When gaseous AlMe2(nBu) (name: butyldimethylaluminium) is calculated with binary-encounter-Bethe (BEB) theory on G0W0 levels//ωB97X-D3(BJ) (remark: not checked against measurements), the peak position of the electron-impact ionization cross section is 68 eV.

When oxygen diffusing interstitially in WC (P-6m2) (fastest diffusion direction, nearly isotropic, p(O2) = 1 bar, assuming a dilute solution and no compound formation) is calculated with RPBE + harmonic transition-state theory on rescaled r2SCAN geometries and vibrations (remark: not checked against measurements; a lower path may have been missed), the log10 permeability in atoms/(m·s) at 100 °C is -53.3, the log10 permeability in atoms/(m·s) at 400 °C is -21.4 and the log10 permeability in atoms/(m·s) at 800 °C is -6.6.

We ran r²SCAN on substitutional lithium on the zinc site next to an interstitial fluorine atom in ZnGaInO4 (P2/m) (ordered cations, spin moment of 2 μB in the 0 charge state and 1 μB in the -1 charge state) (remark: the same atoms are lower as another defect) and found that its ΔQ (0/-1) is 3.42 amu^½ Å and its largest single-atom relaxation between charge states 0 and -1 is 0.22 Å.

When C migration by the interstitial mechanism in rhombohedral LaAlO3 (R-3c) (path: the lowest for long-range travel, charge -2) is calculated with PBEsol (remark: rough, as the host's stress is far from linear; a rival form or path lies close; not checked against measurements), the pressure derivative of the migration barrier, dE_m/dP is 4.1 Å3, the biaxial strain sensitivity of the activation energy for migration, (001) plane, tension positive is -99 meV/%, the minimum strain derivative of the migration barrier over orientations, uniaxial stress along [100] (tensile strain positive) is -179 meV/% and the maximum strain derivative of the migration barrier over orientations, uniaxial stress along [100] (tensile strain positive) is 85 meV/%.

When a vacant germanium site in α-quartz GeO2 (overall spin moment 1 μB when the defect charge is -3, 0 μB when it is -4) is calculated with HISS + one-dimensional multiphonon theory with HSE06 coupling (remark: one charge is never the lowest (negative U); an unsure charge correction; one vibration describes it poorly; from an extrapolated curve; other routes probably dominate; such values missed their lab check badly, and real capture can be far faster), the direct nonradiative multiphonon hole capture cross section at room temperature, initial charge state -4 is 8e-23 cm².

When substitutional molybdenum on the tin site in rutile SnO2 (charge 0, spin 1, about C2h symmetry, nucleus: Sn with 6 O at 2.05 to 2.07 Å, 3.72 Å from the atom with the most spin, mean of 2 alike) is calculated with PBEsol on HSE06 geometries (remark: not a gapped ground state in this method; the isotropic part lacks core polarization), the isotropic component of the tin-119 hyperfine tensor is -203 MHz and the anisotropic ¹¹⁹Sn hyperfine coupling constant b (A∥ = a + 2b) is -1.96 MHz.

When a Zn atom (neighbours O at 1.92, 1.97 and 2.01 Å; H at 1.63 Å; nearest metal Zn at 2.93 Å; 1.63 Å from the defect) at an O vacancy holding one H (charge -1; as H on metal; the missing O was bonded to 4 Zn; nearest metals Zn at 1.9 Å, Zn at 2.0 Å, Zn at 2.1 Å, Zn at 2.2 Å and Zn at 3.4 Å) in a-Ga-Zn-O (cation ratio Ga:Zn = 1:5) is calculated with LAK on r2SCAN geometries (remark: such values missed their lab check; a learned potential made the glass; it may ionize in a larger cell; metals trap two of the electrons, and in HSE06 such forms are almost never as stable as charge +1), the zinc-67 quadrupolar coupling C_Q is 13.9 MHz and the asymmetry parameter η of the electric field gradient tensor is 0.79.

We ran HSE06 on substitutional magnesium on the zirconium site next to substitutional yttrium on the zirconium site in m-ZrO2 (energetically preferred configuration in each charge state) (remark: the pair may not be bound; its two charges lie on unlike sites or axes; not checked against measurements) and found that its (-1/-3) level relative to the valence band maximum is 1.63 eV, its shift per unit pressure of the (-1/-3) defect level measured from the valence band edge, ET − EV is 9 meV/GPa and its pressure derivative of the (-1/-3) level depth below the conduction-band minimum is -13 meV/GPa.

We ran r2SCAN on HSE06 geometries on bismuth on a lattice site next to carbon on a lattice site in Ge (at the measured lattice, charge 0, spin 1/2, about C3v symmetry, nucleus: Ge with 3 Ge at 2.43 Å and 1 Bi at 2.72 Å, 4.47 Å from the atom with the most spin, mean of 3 alike) (remark: the isotropic part lacks core polarization) and found that its isotropic ⁷³Ge hyperfine constant is -18.9 MHz and its anisotropic ⁷³Ge hyperfine coupling constant b (A∥ = a + 2b) is -3.80 MHz.

We ran r²SCAN on a single Ag impurity atom in H-free SiOC glass with 9% C (-1 charge state, Fermi level at the middle of the gap, averaged over supercells using the most stable site in each) (remark: not checked against measurements; the glass is a bond-switching model) and found that its E_sol (ref. bulk Ag) is 2.76 eV and its solution energy relative to a free silver atom is -0.11 eV.

We ran r2SCAN ΔSCF on r2SCAN+rVV10 geometries on a Co atom (in C11H10Co2O5; bonded to 5 C and Co, and to W of the surface) of the adsorbed product of the step CCTBA → CO* + C11H10Co2O5* (CCTBA dissociates at its Co-C bond) on bare W(110) (coverage 0.88 per nm²) (remark: not checked against measurements; the product may have lower forms; less sure for a transition metal in a compound) and found that its core-level Co 2p3/2 binding-energy shift (relative to Co bonded to 5 C and Co in gaseous CCTBA, after adding the adsorbate-free surface's work function) is -2.65 eV, its initial-state part of the Co 2p3/2 shift (relative to Co bonded to 5 C and Co in gaseous CCTBA, after adding the adsorbate-free surface's work function) is -0.31 eV and its final-state (screening) part of the Co 2p3/2 shift (relative to Co bonded to 5 C and Co in gaseous CCTBA, after adding the adsorbate-free surface's work function) is -2.34 eV.

When substitutional titanium on the indium site in InP (q = +1) is calculated with PBEsol (partly with r2SCAN force constants) + T-matrix (remark: not checked against measurements; the defect's scattering is probably a little low; a charged defect's resonance can depend on the cell's size), the lowest resonance frequency of phonon scattering from scattering phase shifts, sharp and broad resonances alike is 2.8 THz.